PBEsol run on Cd2GeSe4 (space group I-4) finished: second-order elastic constant C33 = 41.18 GPa, second-order elastic constant C44 = 20.89 GPa, Poisson's ratio νH in the Hill approximation = 0.284, longitudinal sound speed in the polycrystalline material = 3.213 km s⁻¹, polycrystalline transverse sound velocity = 1.765 km s⁻¹, Debye temperature derived from elastic moduli = 197.8 K